DFT results

rhombohedral TbOF; r²SCAN; nearest neighbours (Tb–O): 2.27 Å; nearest neighbours (Tb–F): 2.43 Å
ordered Zr$_{0.2}$Ti$_{0.8}$Fe (space group P4/mmm, #123); r²SCAN; absorption of a small sphere in water (400 to 700 nm): 12 μm²/μm³; absorption of a small sphere in water (700 to 1350 nm): 6.4 μm²/μm³
Rb$_{2}$FeCrF$_{6}$ (space group I4/mmm, #139); r²SCAN+U; distance to the next valence band of its spin: 0.70 eV
MgTiTa (space group P4/nmm, #129); r²SCAN; nearest neighbours (Ti–Ta): 2.79 Å; nearest neighbours (Mg–Mg): 3.06 Å
V$_{15}$Mo (space group Cmmm, #65); r²SCAN; mean Bader charge (V): 0.08 e; mean Bader charge (Mo): -1.14 e
Gd$_{2}$WO$_{6}$ (space group P2/c, #13); r²SCAN; mean Bader basin volume (Gd): 14.0 Å³; mean Bader basin volume (W): 9.0 Å³; mean Bader basin volume (O): 13.1 Å³
C$_{2}$H$_{7}$GdO$_{8}$S (space group P-1, #2); r²SCAN+rVV10; hole mass (at 12° from a): 13 m_e; hole mass (at 14° from c): 32 m_e
Cs$_{4}$As$_{3}$ (space group Cmcm, #63); r²SCAN+rVV10; calculated band gap: 0.39 eV